B2 TiRu; DFT (r2SCAN); bulk elastic modulus: 231 GPa
Ca-Ni-Pt-Al compound Ca₂NiPt₃Al₄ (P-4m2); DFT (r2SCAN); bulk elastic modulus: 108 GPa